Calculated properties

When a tungsten atom occupying a vanadium lattice site (W(V)) (next to 4 Al and 8 V) in V5Al3 in No. 12 (substitution level 1/20) is calculated with DFT (PBEsol), the ΔE_sub is 0.32 eV.